First-principles data

Task: estimate the PBE+D3(BJ) result for a free-standing 2D crystal of Hf2Te3S3 in Pm (N = 2 layers).
Answer: mean distance to the nearest neighbour 2.561 Å, height between the outermost atoms 15.93 Å and mean spacing of the layers 9.444 Å